| compound | system | theory | remark | result |
|---|---|---|---|---|
| amorphous SiO2 with 2.1 OSiMe3 and 2.1 OH per nm² | etch step (*O)3Si(OH) + HF(g) → (*O)3SiF + H2O(g) (HF replacing OH), at the Si that starts bonded to O at 1.60, O at 1.61, O at 1.62 and O at 1.65 Å, whose 1.62 Å bond breaks, 1.45 nm² cell | r²SCAN+rVV10 | one patch of a glass that a learned potential made; one site of one small amorphous model | pre-reaction highest occupied energy level of the slab with respect to vacuum -7.00 eV; lowest unoccupied orbital energy of the initial slab on the absolute vacuum scale -1.40 eV; highest occupied eigenvalue of the reacted slab, referenced to the vacuum level, with no gas-phase products present -6.84 eV; lowest unoccupied orbital energy ε_LUMO of the slab relative to E_vac (post-step, any volatile product removed) -1.27 eV |
| bare Si(111), with adatoms and rest atoms (2×2) | 1.53 nm² cell | HSE06//r²SCAN+rVV10 | - | valence band edge of the slab, referenced to the vacuum level -5.21 eV; conduction band minimum of the slab relative to vacuum -4.15 eV |
| amorphous Si3N4 with surface densities of 4.3 NH2 and 4.3 NH per nm² | inhibitor layer of 1,2,4-triazole (bound by triazole + NH2* → C2H2N3* + NH3), 1.16 nm² cell, 0.9 molecules per nm² | r²SCAN+rVV10 | one patch of a glass that a learned potential made; the slab has a lower form; this layer may not form | energy of the highest occupied electronic state of the slab with respect to the vacuum level -5.08 eV; conduction band minimum of the slab relative to vacuum -1.13 eV |